{"compound": "clean (001) face of HfO2 in the monoclinic phase", "system": "O atom (bonded to C and Al, and to Hf of the surface) of intact adsorbed AlMe2(OiPr), coverage 0.95 per nm²", "method": "r2SCAN ΔSCF on r2SCAN+rVV10 geometries", "remark": "not checked against measurements; the surface is metastable, as it has a lower form; at best metastable, as a reacted form is lower; a bond of the surface opens", "O 1s binding energy shift relative to O bonded to C and Al in gas-phase AlMe2(OiPr) [eV]": 0.76, "initial-state part of the O 1s shift (relative to O bonded to C and Al in gaseous AlMe2(OiPr)) [eV]": 2.23, "final-state (screening) part of the O 1s shift (relative to O bonded to C and Al in gaseous AlMe2(OiPr)) [eV]": -1.47}
{"compound": "amorphous 1:2:1 indium-gallium-zinc oxide", "system": "11 O atoms (those within 4 Å of the defect) at interstitial H (charge -1; as H on metal; nearest metals Ga at 1.6 Å, In at 2.1 Å, Zn at 2.9 Å, Zn at 3.4 Å and Zn at 3.4 Å)", "method": "r²SCAN", "remark": "not checked against measurements; a learned potential made the glass; usually not the lowest form at this charge; includes a lasting rearrangement of the glass; without the cell's charged background, about 0.2 eV higher per unit of positive charge", "initial-state contribution to the mean oxygen 1s binding-energy shift from the same atoms in the absence of the defect [eV]": -0.10}
{"compound": "α-cristobalite SiO2(101) with 4.9 single silanols per nm²", "system": "band of the O-H stretch of weakly hydrogen-bonded OH bonded to Si (the lower in wavenumber of 2 such; one mode per cell) at the reacting site before the step Hf-O-H* + TiCl4 → Hf-O-TiCl3* + HCl (earlier: HfCl4 binds at O-H and loses Cl as HCl, then H2O replaces the grafted group's Cl with OH, releasing HCl (three times)), 1.6 nm² cell", "method": "GGA-PBEsol", "⟨d⟩ of the stretching bonds [angstrom]": 0.985}
{"compound": "Mg in fcc Al at the Σ = 11 symmetric tilt boundary, GB plane (332), rotation axis [1-10]", "system": "substituting for Al 1.7 Å from the boundary plane, one solute atom per 1.12 nm²", "method": "r²SCAN", "remark": "this method missed its lab check", "segregation energy from substitutional solution in bulk aluminum (negative when the solute is bound) [eV]": -0.01}
{"compound": "SiHCl2 on the Si-terminated RhSi(011) surface (MnP type, axes b < a < c) with a precoverage of 8.8 Cl per nm²", "system": "1.58 nm² cell", "method": "rev-vdW-DF2", "remark": "this method missed its lab check on clean surfaces; the layer rearranges into a higher form than its reference, and a lower one may exist; an adsorbed state may be short-lived", "formation energy (gas-phase references: HCl, SiH4, H2) [eV]": -1.96, "ΔΔE_ads vs. clean surface (positive = weaker binding) [eV]": 1.08}
{"compound": "h-BN", "system": "Mg_B–B_N pair, at the measured lattice, charge 0, spin 1/2, about C1 symmetry, nucleus: Mg with 3 N at 1.92 to 2.15 Å, part of the defect, 2.28 Å from the atom with the most spin", "method": "PBEsol on HSE06 geometries", "remark": "the isotropic part lacks core polarization", "A_iso(²⁵Mg) [MHz]": -18.5, "b(²⁵Mg) = (A∥ − a)/2 [MHz]": -1.67}
{"compound": "amorphous HfO2/monolayer MoS2 stack", "system": "O dangling bond (backed by three Hf) (charge -1; 2.0 Å into the amorphous HfO2 from the interface; nearest its centre are O at 0.0 Å, Hf at 2.2 Å and Hf at 2.2 Å) in a stack", "method": "PBEsol on HSE06+D3(BJ) geometries", "remark": "atoms' shifts narrowly missed their lab check; one small model of the interface", "initial-state S 2p BE with the defect minus that without it, for one atom 3.8 Å from the defect center [eV]": -0.20}
{"compound": "Si(100)-p(2×2) + 1.7 I/nm², adsorbed on the bare buckled-dimer surface", "system": "removal of one surface atom as SiI(g), 1.18 nm² cell", "method": "rev-vdW-DF2//r2SCAN+rVV10", "remark": "not checked against measurements; an upper bound", "energy required for removal at the least strongly held site found, any ligands being taken from the surface [eV]": 5.35}
{"compound": "rutile TiO2", "system": "Ru_Ti, charge +3, spin 1/2, about Cs symmetry, nucleus: Ti with 6 O at 1.88 to 2.14 Å, 3.68 Å from the atom with the most spin, mean of 4 alike", "method": "HSE", "Voronoi spin population of the atom [electrons]": 0.003, "p-projected spin magnetization within the atom's PAW sphere [electrons]": 0.001, "d-orbital spin population in the atom's PAW sphere [electrons]": 0.002}
{"compound": "SiH3(NMe2) adsorbed on zinc-blende ZnS(110), with one H2S for each top Zn, a third of them split into SH and H", "system": "coverage 0.82 per nm², reacted: SiC2H10N (with H from the surface, unbound)", "method": "RPBE-D3//r2SCAN+rVV10", "remark": "not checked against measurements; the surface is metastable, as it has a lower form; other products may be lower", "energy change on reactive adsorption of the gas-phase molecule (negative if exothermic) [eV]": -0.74}
{"compound": "InAl3As4", "space_group": "P-43m", "system": "K on Al's site, an ordered alloy", "method": "DD-RSH-CAM", "(0/+) level relative to the valence band maximum [eV]": 0.38, "(0/+) level's depth below the conduction band minimum [eV]": 1.88, "(-/0) level relative to the valence band maximum [eV]": 0.81, "(-/0) level's depth below the conduction band minimum [eV]": 1.44, "(2-/-) level relative to the valence band maximum [eV]": 1.14, "(2-/-) level's depth below the conduction band minimum [eV]": 1.12}
{"compound": "vapor-phase conversion of SiBr4 and SiH(CH3)3 into SiHBr3 and SiBr(CH3)3 by exchange of ligands", "method": "ωB97M-V//ωB97X-D3(BJ)", "remark": "not checked against measurements", "enthalpy of the singlet transition state relative to the separated reactants at 298 K [kJ/mol]": 157.8}
{"compound": "alpha-Al2O3", "system": "La_Al–C_Al pair, charge +1, atom: C with 3 O at 1.29 to 1.30 Å and 1 La at 3.26 Å, part of the defect", "method": "PBEsol ΔSCF on r2SCAN geometries", "remark": "such values missed their lab check; less sure, as charge may have moved towards the hole", "ΔEB(C 1s) relative to C_Al (q = +1) [eV]": -0.13}
{"compound": "CoI2 adsorbed on Co/Si-terminated CoSi2(110)", "method": "r2SCAN+rVV10//rev-vdW-DF2", "remark": "the same calculation in rev-vdW-DF2 missed its lab check on binding energies", "harmonic-oscillator adsorption free energy at 10 Pa, 200 °C [eV]": -2.02, "harmonic-oscillator adsorption free energy at 10 Pa, 300 °C [eV]": -1.74, "harmonic-oscillator adsorption free energy at 10 Pa, 400 °C [eV]": -1.46}
{"compound": "Ru2Al3", "space_group": "I4/mmm", "system": "Os2Al3-type structure, in shear on (010) along [100], other stresses relaxed", "method": "RPBE", "remark": "not checked against measurements; in r2SCAN an instability sets in before the peak", "engineering shear strain at peak shear stress [%]": 31.5}
{"compound": "antiparallel bilayer of boron phosphide in Ab Cb stacking", "system": "sites lettered from the bottom, anions in capitals", "method": "HSE06-D3(BJ) on r2SCAN+rVV10 geometries", "remark": "not checked against measurements; sensitive to the layer spacing, which this method didn't relax", "energy relative to Ab Ba stacking [meV per unit cell]": -54.73}
{"compound": "hexagonal GaN", "system": "Sr_Ga, charge +1, spin 1, about Cs symmetry, nucleus: Sr with 5 N at 2.30 to 3.00 Å, part of the defect, 2.34 Å from the atom with the most spin", "method": "r2SCAN on HSE06 geometries", "remark": "rough, as it's sensitive to the k-mesh; the isotropic part lacks core polarization", "isotropic HFC of ⁸⁷Sr [MHz]": -9.82, "axial hyperfine constant b(⁸⁷Sr) (with A∥ = a + 2b) [MHz]": -4.73}
{"compound": "hexagonal La2O3", "space_group": "No. 164", "system": "H_i–Si_La pair, charge +2, C1 but nearly Cs symmetry, local vibrational mode: the 3rd highest of 7", "method": "r²SCAN", "remark": "may depend on the cell's size and k-points", "mode kinetic energy fraction on the defect Si": 0.45, "fraction of the mode's kinetic energy on an O atom 1.65 Å from the defect's Si (larger fraction of 2 such atoms)": 0.28, "KE(O)/KE(mode) for O at 1.65 Å from defect Si (lower ratio of 2 such atoms)": 0.18, "mode kinetic energy fraction on the defect H": 0.05, "angle between the c axis and the displacement of the defect Si atom [degrees]": 89}
{"compound": "amorphous indium-gallium oxide (2:1 In:Ga)", "system": "O atom (bonded to 4 In; 3.75 Å from the defect) at two interstitial H from a split H2 (charge 0; as one H on metal and a hydroxyl; the metals nearest to either H are In at 1.7 Å, Ga at 2.5 Å, In at 2.7 Å, In at 2.8 Å and In at 3.0 Å)", "method": "r²SCAN", "remark": "not checked against measurements; a learned potential made the glass; with the core hole its sign may differ", "O 1s XPS binding energy shift (initial-state approximation) referenced to the mean of all O sites in the defect-free film [eV]": 0.29, "initial-state O 1s core-level shift (CLS) from the same atom's binding energy in the pristine structure [eV]": -0.07}
{"compound": "baddeleyite (ZrO2)", "system": "Ta_Zr–Cl_O pair, charge 0, spin 1, on the O site with 3 Zr at a mean 2.09 Å, about C1 symmetry, nucleus: O with 3 Zr at 2.15 to 2.21 Å and 1 Ta at 2.16 Å, 2.16 Å from the atom with the most spin", "method": "PBEsol on HSE06 geometries", "isotropic hyperfine parameter a for ¹⁷O [MHz]": 0.35, "A_dip(¹⁷O) (A∥ = A_iso + 2A_dip) [MHz]": 2.31, "Voronoi spin population of the atom [electrons]": 0.082}
{"compound": "H-adsorbed InP(110) (θ = 10.9 H/nm², initially adsorbate-free surface)", "system": "removal of one surface atom as InH3(g), 1.47 nm² cell", "method": "RPBE//r2SCAN+rVV10", "remark": "not checked against measurements; a rebuilt layer, which a real surface needn't reach; an upper bound", "energy required for removal at the least strongly held site found, any ligands being taken from the surface [eV]": 1.82}
{"compound": "the aqueous oxidation of the Ge-H bond of Ge(GeH3)(SiH3)2-H (a cluster model of SiGe) by peracetic acid", "system": "3 further explicit waters, etchant at 1 mol/L, one-step oxidation", "method": "ωB97M-V/SMD//B3LYP-D4", "remark": "this method missed its lab check", "ΔEel(separated reactants → reactant complex) [kJ/mol]": -34.9, "electronic energy of the product complex relative to the isolated reactants [kJ/mol]": -391.3}
{"compound": "ScF3(100), fivefold site", "system": "reaction Sc* + CH3CN(g) → Sc(CH3CN)* at a top Sc atom (originally bonded to 5 F), 1.62 nm² cell", "method": "RPBE//r2SCAN+rVV10", "remark": "not checked against measurements; includes a rearrangement of the surface", "ΔE_rxn for the ligand-uptake step [eV]": -0.88}
{"compound": "antipolar o-ZrO2 (Pbca) with 12.5% Tm cation substitution compensated by 3.12% vacancies on the O sublattice", "system": "stress-free, one quasi-random Zr28Tm4O62 cell", "method": "HSE06 on r2SCAN+rVV10 geometries", "remark": "not checked against measurements; 4f levels left out", "ΔE_HOMO relative to the polar Pca2_1 phase, aligned at the anions [eV]": -0.11, "conduction-band-minimum shift from the polar Pca21 phase's value, anion-aligned [eV]": 0.06}
{"compound": "HCOOH* → HCOO* + H* on ethylbenzene-precovered Mo(321) (1.2 molecules/nm²)", "system": "1.67 nm² cell, PhEt: ethylbenzene", "method": "RPBE//rev-vdW-DF2", "remark": "the clean surface's cell may differ in width", "transition-state destabilization relative to the clean surface, both energies referenced to the gas (positive = less stable) [eV]": -0.34}
{"compound": "a-Ga2O3", "system": "Ga atom (bonded to 4 O; 3.32 Å from the defect) at an O vacancy holding one H (charge +1; as H on metal; the missing O was bonded to 3 Ga; nearest metals Ga at 1.8 Å, Ga at 2.1 Å, Ga at 2.4 Å, Ga at 3.2 Å and Ga at 3.5 Å)", "method": "r²SCAN", "remark": "such values missed their lab check; a learned potential made the glass", "⁷¹Ga quadrupole coupling C_Q (eQV_zz/h) [MHz]": -7.7, "quadrupole asymmetry parameter η": 0.62}
{"compound": "Ga3AlP4", "space_group": "No. 215", "system": "As_Al, an ordered alloy", "method": "HSE", "remark": "a charge may not be stable", "(-/0) level relative to the valence band maximum [eV]": 2.26, "(-/0) level's depth below the conduction band minimum [eV]": 0.03}
{"compound": "reaction C6H6* → cyclo[CCHCHCHCHCH]* + H* on Si/Ti-terminated Ti5Si3(0001)", "method": "r2SCAN+rVV10//rev-vdW-DF2", "remark": "not checked against measurements; run without spin, with rev-vdW-DF2's change with spin added; the program warned about an electronic state", "reaction energy with each species adsorbed separately [eV]": -0.83}
{"compound": "F on O's site in amorphous In-Ga-Zn oxide (In:Ga:Zn = 2:3:1)", "system": "at an O site originally bonded to Ga at 1.87 Å, Ga at 1.93 Å, In at 2.18 Å, Fermi level at the conduction band minimum, against ½F2 and ½O2", "method": "HSE06 (relaxed in HSE06)", "remark": "a learned potential made the glass; not checked against measurements; one site in one model", "energy required to form the defect in charge state -1 [eV]": 1.55}
{"compound": "clean Pt(110)", "system": "recoil ejection of Pt from the surface, kick along the outward normal to the Pt atom, which has 7 Pt-Pt bonds to the surface and is outermost, 0.87 nm² cell at 0 K, one trajectory after a recoil of 6.973 eV", "method": "r2SCAN molecular dynamics", "maximum restoring force F_max on Pt [eV/Å]": 2.71, "vertical distance risen by Pt at the point of strongest force [angstrom]": 1.01, "zenith angle of the direction of travel as the ejected Pt clears the surface [degrees]": 1, "lateral KE of the ejected Pt as it comes clear [eV]": 0.00, "E_kin of the slab at the instant the ejected Pt clears the surface [eV]": 0.38, "displacement of the most displaced slab atom as the platinum atom clears the surface [angstrom]": 0.27}
{"compound": "amorphous indium-gallium oxide (1:5 In:Ga)", "system": "O atom (bonded to 3 Ga; 3.14 Å from the defect) at interstitial H (charge -1; as a hydroxyl; nearest metals Ga at 2.2 Å, Ga at 2.3 Å, Ga at 2.3 Å, Ga at 2.6 Å and Ga at 2.7 Å)", "method": "HSE06 on r2SCAN geometries", "remark": "such values missed their lab check; a learned potential made the glass; metals trap two of the electrons, and in HSE06 such forms are almost never as stable as charge +1; includes a lasting rearrangement of the glass", "NQCC C_Q for ¹⁷O [MHz]": 5.79}
{"compound": "interstitial H in amorphous In-Ta oxide (In:Ta = 5:1)", "system": "charge +1, as a hydroxyl whose O is bonded to In at 2.25 Å, In at 2.25 Å, In at 2.43 Å, with the next O 1.93 Å from H", "method": "r²SCAN", "remark": "a learned potential made the glass; this method's wavenumbers just missed their lab check", "O-H stretching frequency in the harmonic approximation [cm-1]": 3495, "O-H bond length [angstrom]": 0.978, "net atomic charge of H from Bader analysis [e]": 0.59}